Simulation summary

Compound; Space group; Case; Functional; Remark; Result
tetragonal ZnAu2At4; I-42m; (101) slab, film thickness 5.7 Å; r2SCAN meta-GGA; doubtful: it includes the strain energy of another functional's geometry; surface energy -0.01 J/m²
tetragonal VGeSb; P4/nmm; (100) slab, film thickness 9.0 Å; PBEsol+DMFT; -; calculated band gap 0.00 eV
monoclinic NiAl2 intermetallic; C2/m; -; GGA-PBEsol; -; energy of formation -0.28 eV per atom
triclinic Ba3Pt4Zn7 intermetallic; P-1; neutral Zn on the Pt site (7-fold site), supercell size: 28 atoms; r2SCAN meta-GGA; -; density of states within about 0.4 eV of the Fermi level 0.418 states/eV per atom
trigonal RuSrTeO6; P312; -; WC; doubtful; calculated widest gap near the Fermi level 1.379 eV
Na3AsSe3; R3c; -; PBE0; -; "calculated widest gap near the Fermi level 3.383 eV; calculated gap between filled and empty levels 3.383 eV"
TaGeSb; -; (100) surface slab, approximately 7 Å thick, indexed in the ordered unit cell, with Zr on the outermost Ta sites; GGA-PBEsol; -; density of states within about 0.2 eV of the Fermi level 0.511 states/eV per atom
Hf2Zr2MoC5; R3m; neutral Hf vacancy (site 1 of 2), 30-atom cell, from the pure elements; GGA-PBEsol; -; defect formation energy 9.62 eV
rhombohedral VMo6 intermetallic; R-3m; (0001) slab, film thickness 18.8 Å; HISS; -; calculated band gap 0.00 eV
rhombohedral LaGaO3; R-3c; -; r²SCAN+D3(BJ)-ATM; -; hole mass (harmonic mean over directions) 1.298 m_e
orthorhombic KRb2OCl; Cmcm; (110) slab, film thickness 15.8 Å; GGA-PBEsol; -; electron affinity 1.11 eV
monoclinic Cd2Zn2Mg4TeSSe6; Cm; -; GGA-PBEsol; -; mean electron mass 0.12 electron masses
cubic zinc oxide ZnO2; Pa-3; Re atom occupying a Zn lattice site, substitution level 1/8; r2SCAN meta-GGA; -; "net spin moment of the cell 6.999 μB; largest spin moment on one atom 0.690 μB"
K5CuSb2; R-3m; Zn substituting for Cu, 1 in 4; GGA-PBEsol; doubtful; substitution energy 0.35 eV
monoclinic Mo2S3Te; C2/m; -; r²SCAN50; -; "calculated widest gap near the Fermi level 3.111 eV; calculated gap between filled and empty levels 3.111 eV"
monoclinic zinc sulfide ZnS; Cm; C atom occupying a S lattice site (site 4 of 5), substitution level 1/20; PET-OMat-S (machine-learned potential); -; substitution energy 5.74 eV